Simulation summary

perovskite-type SrHfO₃, (110) film at +2% biaxial strain, space group Pnma, pseudocubic axes a ≤ b, single domain at 0 K and fixed strain by PBEsol (remark: not checked against measurements) => mean static permittivity 35.5, static permittivity normal to the film 29.2, static permittivity along a 31.0, static permittivity along b 31.0, static permittivity along c 44.4